DFT results

The (10-10) facet of Mg5Au [R32] (6.2 Å thick layer) was studied in LDA (remark: doubtful), where its mean density of states in a window of roughly ±0.2 eV centred on E_F equals 0.357 states/eV per atom.

Within vdW-DF, a (100) film of CoCuAl (t ≈ 7 Å, outermost Al atoms replaced with In) is found to have a mean density of states in a window of roughly ±0.2 eV centred on E_F of 0.894 states/eV per atom, a spin polarization near E_F of -34.83 % and a highest spin magnetic moment among all atomic sites of 1.337 μB.

AuCu3Sn4 [P-3m1] was studied in PBE, where its mean density of states in a window of roughly ±0.2 eV centred on E_F equals 0.350 states/eV per atom.

A (100) film of Na3Sn (t ≈ 10 Å, outermost Na atoms replaced with Cd) was studied in PBEsol (remark: doubtful), where its mean density of states in a window of roughly ±0.2 eV centred on E_F equals 0.345 states/eV per atom.

Within PBE+D3(BJ), VSnSe4 [P2/m] is found to have a mean density of states in a window of roughly ±0.2 eV centred on E_F of 0.557 states/eV per atom, a spin polarization near E_F of 46.52 % and a highest spin magnetic moment among all atomic sites of 0.909 μB.

Within LDA, the (010) facet of ZrTi2N3 [Immm] (8.8 Å thick layer) is found to have a mean density of states in a window of roughly ±0.2 eV centred on E_F of 0.486 states/eV per atom.

The (110) facet of MnCo2Ge [Fm-3m] (4.0 Å thick layer) was studied in PBE, where its mean density of states in a window of roughly ±0.2 eV centred on E_F equals 1.048 states/eV per atom, its spin polarization near E_F equals 7.93 % and its highest spin magnetic moment among all atomic sites equals 3.264 μB.

Within WC, the (10-10) surface of HfN [P63/mmc] (8.1 Å film) is found to have a mean density of states in a window of roughly ±0.2 eV centred on E_F of 0.341 states/eV per atom.